Crystal & Space group & Case & Method & Result & expt. \\
\hline
MnS & Fm$\bar{3}$m, No. 225 & - & DFT (LDA) & lattice parameter a 4.771 Å; crystal density 5.322 g/cc; average distance from each atom to its closest neighbor 2.385 Å; average distance from Mn to its 6 nearest neighbors 2.385 Å & MnS (α, cubic, Fm-3m): density = 4 g/cm³ (298 K) \\
Ga$_2$Al$_5$As$_7$ & P1, No. 1 & zinc incorporated on the gallium sublattice ($\mathrm{Zn_{Ga}}$), 1 in 4 & DFT-PBEsol & lattice parameter a 5.662 Å; length of lattice vector b 6.949 Å; unit-cell edge length c 8.980 Å; average nearest-neighbor distance at the 4-coordinate dopant site 2.437 Å; atomic volume change ΔΩ/Ω$_0$ -0.217 % & - \\